We ran r²SCAN on Sr(N3)2 in Fddd and found that its net magnetic moment is 0.0 μB per atom.